## Mg/Nb co-substituted HfO2 (monoclinic, P21/c) with cation fractions of 3.12% and 6.25%, respectively, zero external stress, random alloy modelled by one Hf29Nb2MgO64 SQS
r2SCAN+rVV10 results
ECN(Nb): 6.6
average bond length l_av of Nb: 2.045 Å
ECN(Hf): 6.7
average bond length l_av of Hf: 2.123 Å
ECN(Mg): 6.3
average bond length l_av of Mg: 2.152 Å

## HfO2 in the tetragonal P42/nmc phase with 6.25% calcium and 12.5% niobium substitution on the cation sublattice, zero external stress, random alloy modelled by one Hf26Nb4Ca2O64 SQS
r2SCAN+rVV10 results
remark: the tetragonal cell is distorted, and is tetragonal only on average
ECN(Nb): 5.2
average bond length l_av of Nb: 1.963 Å
ECN(Hf): 6.3
average bond length l_av of Hf: 2.120 Å
ECN(Ca): 7.3
average bond length l_av of Ca: 2.334 Å